Simulation summary

| Formula | Case | Method | Remark | Result |
|---|---|---|---|---|
| the reaction MoO(acac)2* → Mo(acac)2* + O* on Mo(111) | acac: acetylacetonate | harmonic transition-state theory on RPBE//rev-vdW-DF2 | - | log10(k1/s⁻¹), forward step, T = 200 °C 6.3; log10(k1/s⁻¹), forward step, T = 300 °C 7.4; log10(k1/s⁻¹), forward step, T = 400 °C 8.2; log10 of the reverse rate coefficient in s⁻¹ per surface site at 300 °C, for unit coverages of the reacting species 7.1 |
| RhCl(CO)2(ads) → Rh(CO)2(ads) + Cl(ads) on Rh(211) at a Cl precoverage of 5.6 nm⁻² | surface cell area 1.07 nm² | harmonic transition-state theory on rev-vdW-DF2 | this method missed its lab check on clean surfaces' barriers; the layer rearranges into a higher form than its reference, and a lower one may exist; no saddle, and the path may rise further; may be too fast, as any rise to the separated fragments isn't counted | log10(k1/s⁻¹), forward step, T = 200 °C 9.5; log10(k1/s⁻¹), forward step, T = 300 °C 10.0; log10(k1/s⁻¹), forward step, T = 400 °C 10.4 |
| reaction CH3OH* → CH3* + OH* on Ir(211) precovered with 1.6 hfac per nm² | 1.82 nm² cell, hfac: hexafluoroacetylacetonate | harmonic transition-state theory on optB88-vdW//rev-vdW-DF2 | the same calculation in rev-vdW-DF2 missed its lab check on clean surfaces' barriers | log10(k1/s⁻¹), forward step, T = 200 °C -2.8; log10(k1/s⁻¹), forward step, T = 300 °C 0.1; log10(k1/s⁻¹), forward step, T = 400 °C 2.1; log10 of the reverse rate coefficient in s⁻¹ per surface site at 300 °C, for unit coverages of the reacting species -5.6 |
| the reaction Ru(acac)2(CO)2* → Ru(CH3C(O)CHC(CH2)O)(acac)(CO)2* + H* on Ru(0001) precovered with 12.6 Si per nm² | 1.59 nm² cell, acac: acetylacetonate | harmonic transition-state theory on rev-vdW-DF2 | this method missed its lab check on clean surfaces' barriers; the surface itself rearranges; an adsorbed state may be short-lived; the layer has a lower arrangement that the search missed; the search may have missed a lower arrangement of the layer; DFT didn't follow the whole path; may be too fast, as any rise to the separated fragments isn't counted | log10(k1/s⁻¹), forward step, T = 200 °C 3.6; log10(k1/s⁻¹), forward step, T = 300 °C 4.9; log10(k1/s⁻¹), forward step, T = 400 °C 5.7 |